Computed values

r²SCAN predicts that TaW2 in Cmmm, no. 65 has an electron-phonon interaction constant lambda of 0.185 and a 300 K electron mean free path of 23.33 nm.